{"compound": "α′-FeCo", "method": "r2SCAN meta-GGA", "largest atom-resolved magnetic moment [μ_B]": 3.09, "magnetisation μ_0M [T]": 2.46, "magnitude of the spin polarisation P at the Fermi energy [%]": 18, "FM stabilisation energy against the most favourable competing order [meV per magnetic atom]": 339, "measured": "ordered moment 3.05 μB (ordered CsCl type, for Fe, approximate), saturation magnetisation 2.433 T (wairauite)"}
{"compound": "Er4Rh3Pt9", "space_group": "Pm-3m", "system": "interstitial C", "method": "r2SCAN meta-GGA", "remark": "4f moments left out", "C binding energy (one added atom) [eV]": 1.88, "effective volume of one added carbon atom [Å3]": 4.9, "M_tot(host cell + one C atom) − M_tot(host cell) [μ_B]": -3.06}
{"compound": "tetragonal Cs₂CaF₄", "space_group": "I4/mmm, no. 139", "method": "r2SCAN meta-GGA", "formation energy per atom [eV/atom]": -3.49}
{"compound": "hexagonal BiCo₃C₉O₉", "space_group": "P6₃mc, no. 186", "system": "scheme: MBD-FI, parts: molecules", "method": "HSE06+MBD-FI (on r²SCAN+rVV10's structures)", "lattice energy in HSE06+MBD-FI [kJ/mol]": 108.0}